Calculated properties

compound	space group	system	method	remark	result
Mo3Zr3SiC5	R3m	-	DFT (r2SCAN)	-	superconducting gap variation over the Fermi surface (r2SCAN) 106 %; intrinsic coherence length ξ0 from r²SCAN 54 nm; r2SCAN London penetration depth λL in the clean limit 106 nm; λ⟨ω²⟩ (r2SCAN) 702 meV²; electron-phonon-coupling-weighted log-average phonon energy 23.2 meV
Os4Ge3Si	R3	-	DFT (r2SCAN)	-	crystallographic density Dx 14.48 g/cm3; energy relative to competing phases 137 meV per atom; E_coh per atom 6.09 eV atom⁻¹
delafossite CuRhO2	R-3m	-	Meep, on r²SCAN+U with the gap of HSE06	-	extinction ratio of the wire grid at 248 nm 33.6 dB; wire-grid transmittance T at λ = 248 nm 44 %
KSr2Ta3O9	P-3m1	-	DFT (r2SCAN)	-	crystallographic density Dx 7.69 g/cm3; energy relative to competing phases 18 meV per atom; E_coh per atom 6.67 eV atom⁻¹; total DOS at the Fermi energy 0.19 per eV per atom
BaZn5	P6/mmm	(11-20) surface	DFT (r2SCAN)	-	WF 3.30 eV
BeAg2SiSe4	I-4	gap: HSE06, wavelength: 248, period: 100, width: 30, height: 150	Meep, on r²SCAN with the gap of HSE06	-	extinction ratio of the wire grid at 248 nm 43.2 dB; wire-grid transmittance T at λ = 248 nm 38 %
Mg2Cu2SnGe	P-4m2	-	r²SCAN+rVV10	-	minimum ħω_p over polarizations 6.50 eV; ratio of the second-largest to the largest principal plasma energy 1; solar absorptivity of a planar surface 31 %; T_vis (daylight, 10 nm thick film) 79 %; plasmonic quality factor −ε1/ε2 at 633 nm 2.06; optical reflectance for 633 nm light 71 %
TaMoO4	P2/c	temperature: 300	r²SCAN+U	without scattering by spins	phonon thermal conductivity κph in the direction where it is highest, from the Boltzmann equation with r2SCAN+U at 300 K 23.19 W/mK; directionally averaged isotopically pure lattice thermal conductivity κ_lat at 300 K from the Boltzmann transport equation with r²SCAN+U 18.15 W/mK; κL along a at 300 K (BTE, r2SCAN+U) 16.07 W/mK; lattice thermal conductivity along the b axis at 300 K (BTE, r2SCAN+U) 14.56 W/mK; c-axis lattice thermal conductivity at 300 K from the Boltzmann transport equation with r2SCAN+U 23.15 W/mK
TiW3Cu	P4/nmm	-	r²SCAN, with independent particles	-	extinction coefficient k of the film at 365 nm 2.95; n_film(365 nm) 3.01
Ga4SiS4	I-4	wavelength: 248	HSE06 with independent particles, at long wavelengths	-	long-wavelength refractive index (HSE06-IPA) 2.51; zero-frequency IPA birefringence from the HSE06 band structure 0.019
Re2RuB6	Cmcm	-	DFT (r2SCAN)	-	bulk modulus K 341 GPa
BiAuNa2	Cmcm	-	r²SCAN+rVV10	-	crystallographic density Dx 7.21 g/cm3; energy relative to competing phases -20 meV per atom; E_coh per atom 2.57 eV atom⁻¹